Calculated properties

compound; case; method; remark; k_B T² d ln k/dT for the reaction from the adsorbed state at 250 °C [eV]; log10[k(250 °C)/s⁻¹] for the adsorbed precursor state reacting; log10 of the backward rate constant (s⁻¹) at 250 °C; lg of the reactive collision probability at the surface at 250 °C
non-crystalline HfO₂ with 6.7 surface OH groups per square nanometer; reaction Mo(cht)(CO)3 → Mo(cht)(CO)2* + CO (Mo(cht)(CO)3 = tricarbonyl(cycloheptatriene)molybdenum), 1.19 nm² cell, gas at 10 Pa; transition-state theory on optB88-vdW//r2SCAN+rVV10; "r2SCAN+rVV10 missed its lab check on sticking probabilities; one patch of a glass that a learned potential made; the saddle may be that of another motion"; 1.73; -4.6; 6.4; -11.6